Cs2SnI4Cl2 (space group I4/mmm) was studied in DFT-PBE, where its energy of mixing from Cs2SnI6 and Cs2SnCl6 in the Fm-3m structure equals 15.75 meV/atom.